Computed values

GFN1-xTB (tight binding) run on Ag2HgCl2Br2 (space group C2), +2.25% shear strain between [001] and [010] finished: strain energy per atom = 0.210 meV/atom, τ_shear = 0.089 GPa
MACE-MPA-0 (machine-learned potential) run on IrNiSi (space group P42/mmc) (remark: without LO-TO splitting) finished: maximum zone-center phonon frequency (no LO-TO splitting) = 358 cm-1